According to G0W0@ωB97X-D3(BJ)//ωB97X-D3(BJ), gaseous RuO3F2 (name: difluorotrioxoruthenium) (remark: not checked against measurements; spin-contaminated) has a binding energy of occupied level 7 (counted from the highest, with levels of like energy grouped) of 15.2 eV, a binding energy of occupied level 8 (counted from the highest, with levels of like energy grouped) of 15.5 eV, a binding energy of occupied level 9 (counted from the highest, with levels of like energy grouped) of 18.3 eV, a binding energy of occupied level 10 (counted from the highest, with levels of like energy grouped) of 18.3 eV, a binding energy of occupied level 11 (counted from the highest, with levels of like energy grouped) of 18.7 eV and a binding energy of occupied level 12 (counted from the highest, with levels of like energy grouped) of 30.6 eV. According to G0W0@ωB97X-D3(BJ)//ωB97X-D3(BJ), gaseous PMe2(NEtMe) (name: (ethylmethylamino)dimethylphosphine) has a binding energy of occupied level 7 (counted from the highest, with levels of like energy grouped) of 13.8 eV, a binding energy of occupied level 8 (counted from the highest, with levels of like energy grouped) of 14.1 eV, a binding energy of occupied level 9 (counted from the highest, with levels of like energy grouped) of 14.5 eV, a binding energy of occupied level 10 (counted from the highest, with levels of like energy grouped) of 14.7 eV, a binding energy of occupied level 11 (counted from the highest, with levels of like energy grouped) of 15.2 eV and a binding energy of occupied level 12 (counted from the highest, with levels of like energy grouped) of 15.9 eV. At the G0W0@ωB97X-D3(BJ)//ωB97X-D3(BJ) level, gaseous ReOF3 (name: trifluorooxorhenium) (remark: not checked against measurements) shows a binding energy of occupied level 7 (counted from the highest, with levels of like energy grouped) of 15.2 eV, a binding energy of occupied level 8 (counted from the highest, with levels of like energy grouped) of 15.8 eV, a binding energy of occupied level 9 (counted from the highest, with levels of like energy grouped) of 16.6 eV, a binding energy of occupied level 10 (counted from the highest, with levels of like energy grouped) of 17.1 eV, a binding energy of occupied level 11 (counted from the highest, with levels of like energy grouped) of 17.5 eV and a binding energy of occupied level 12 (counted from the highest, with levels of like energy grouped) of 17.8 eV. At the G0W0@ωB97X-D3(BJ)//ωB97X-D3(BJ) level, gaseous Pd(OH)(Me-amd) (name: (N,N'-dimethylacetamidinato)(hydroxo)palladium) (remark: not checked against measurements) shows a binding energy of occupied level 7 (counted from the highest, with levels of like energy grouped) of 11.5 eV, a binding energy of occupied level 8 (counted from the highest, with levels of like energy grouped) of 12.3 eV, a binding energy of occupied level 9 (counted from the highest, with levels of like energy grouped) of 12.6 eV, a binding energy of occupied level 10 (counted from the highest, with levels of like energy grouped) of 14.0 eV, a binding energy of occupied level 11 (counted from the highest, with levels of like energy grouped) of 14.4 eV and a binding energy of occupied level 12 (counted from the highest, with levels of like energy grouped) of 14.7 eV. At the G0W0@ωB97X-D3(BJ)//ωB97X-D3(BJ) level, gaseous W(tBu)F5 (name: (tert-butyl)pentafluorotungsten) (remark: not checked against measurements) shows a binding energy of occupied level 7 (counted from the highest, with levels of like energy grouped) of 15.1 eV, a binding energy of occupied level 8 (counted from the highest, with levels of like energy grouped) of 15.4 eV, a binding energy of occupied level 9 (counted from the highest, with levels of like energy grouped) of 15.7 eV, a binding energy of occupied level 10 (counted from the highest, with levels of like energy grouped) of 15.8 eV, a binding energy of occupied level 11 (counted from the highest, with levels of like energy grouped) of 16.0 eV and a binding energy of occupied level 12 (counted from the highest, with levels of like energy grouped) of 16.4 eV. At the G0W0@ωB97X-D3(BJ)//ωB97X-D3(BJ) level, gaseous MoEt (name: ethylmolybdenum) (remark: not checked against measurements) shows a binding energy of occupied level 7 (counted from the highest, with levels of like energy grouped) of 12.4 eV, a binding energy of occupied level 8 (counted from the highest, with levels of like energy grouped) of 14.1 eV, a binding energy of occupied level 9 (counted from the highest, with levels of like energy grouped) of 14.7 eV, a binding energy of occupied level 10 (counted from the highest, with levels of like energy grouped) of 19.4 eV and a binding energy of occupied level 11 (counted from the highest, with levels of like energy grouped) of 23.3 eV. According to G0W0@ωB97X-D3(BJ)//ωB97X-D3(BJ), gaseous HfCpBr (name: bromo(cyclopentadienyl)hafnium) (remark: not checked against measurements; a ground state's spin is unsure; spin-contaminated) has a binding energy of occupied level 7 (counted from the highest, with levels of like energy grouped) of 14.4 eV, a binding energy of occupied level 8 (counted from the highest, with levels of like energy grouped) of 18.1 eV, a binding energy of occupied level 9 (counted from the highest, with levels of like energy grouped) of 18.6 eV, a binding energy of occupied level 10 (counted from the highest, with levels of like energy grouped) of 22.9 eV, a binding energy of occupied level 11 (counted from the highest, with levels of like energy grouped) of 23.1 eV and a binding energy of occupied level 12 (counted from the highest, with levels of like energy grouped) of 27.6 eV. At the G0W0@ωB97X-D3(BJ)//ωB97X-D3(BJ) level, gaseous LaPhCl2 (name: dichloro(phenyl)lanthanum) (remark: not checked against measurements) shows a binding energy of occupied level 7 (counted from the highest, with levels of like energy grouped) of 11.8 eV, a binding energy of occupied level 8 (counted from the highest, with levels of like energy grouped) of 12.5 eV, a binding energy of occupied level 9 (counted from the highest, with levels of like energy grouped) of 12.8 eV, a binding energy of occupied level 10 (counted from the highest, with levels of like energy grouped) of 13.6 eV, a binding energy of occupied level 11 (counted from the highest, with levels of like energy grouped) of 14.8 eV and a binding energy of occupied level 12 (counted from the highest, with levels of like energy grouped) of 15.2 eV. According to G0W0@ωB97X-D3(BJ)//ωB97X-D3(BJ), gaseous SiCl3(dmae) (name: trichloro(2-dimethylaminoethoxy)silane) has a binding energy of occupied level 7 (counted from the highest, with levels of like energy grouped) of 12.5 eV, a binding energy of occupied level 8 (counted from the highest, with levels of like energy grouped) of 12.7 eV, a binding energy of occupied level 9 (counted from the highest, with levels of like energy grouped) of 13.1 eV, a binding energy of occupied level 10 (counted from the highest, with levels of like energy grouped) of 13.4 eV, a binding energy of occupied level 11 (counted from the highest, with levels of like energy grouped) of 13.5 eV and a binding energy of occupied level 12 (counted from the highest, with levels of like energy grouped) of 14.3 eV. According to G0W0@ωB97X-D3(BJ)//ωB97X-D3(BJ), gaseous CrOF3 (name: trifluorooxochromium) (remark: not checked against measurements) has a binding energy of occupied level 7 (counted from the highest, with levels of like energy grouped) of 17.2 eV, a binding energy of occupied level 8 (counted from the highest, with levels of like energy grouped) of 17.5 eV, a binding energy of occupied level 9 (counted from the highest, with levels of like energy grouped) of 17.7 eV, a binding energy of occupied level 10 (counted from the highest, with levels of like energy grouped) of 31.1 eV, a binding energy of occupied level 11 (counted from the highest, with levels of like energy grouped) of 36.8 eV and a binding energy of occupied level 12 (counted from the highest, with levels of like energy grouped) of 37.2 eV. According to G0W0@ωB97X-D3(BJ)//ωB97X-D3(BJ), gaseous BF(OH) (name: fluoro(hydroxo)boron) (remark: not checked against measurements) has a binding energy of occupied level 7 (counted from the highest, with levels of like energy grouped) of 18.8 eV, a binding energy of occupied level 8 (counted from the highest, with levels of like energy grouped) of 20.7 eV, a binding energy of occupied level 9 (counted from the highest, with levels of like energy grouped) of 33.2 eV and a binding energy of occupied level 10 (counted from the highest, with levels of like energy grouped) of 38.3 eV. At the G0W0@ωB97X-D3(BJ)//ωB97X-D3(BJ) level, gaseous TaO(OMe) (name: methoxooxotantalum) (remark: not checked against measurements; spin-contaminated) shows a binding energy of occupied level 7 (counted from the highest, with levels of like energy grouped) of 16.3 eV, a binding energy of occupied level 8 (counted from the highest, with levels of like energy grouped) of 16.6 eV, a binding energy of occupied level 9 (counted from the highest, with levels of like energy grouped) of 22.9 eV, a binding energy of occupied level 10 (counted from the highest, with levels of like energy grouped) of 27.3 eV and a binding energy of occupied level 11 (counted from the highest, with levels of like energy grouped) of 31.3 eV.